DFT results

- AlIn6As7 [P1, #1], neutral vacant arsenic site (site 5 of 7), pure-element reservoirs, 28-atom supercell: SCAN (remark: doubtful: it includes the strain energy of another functional's geometry) formation energy 2.60 eV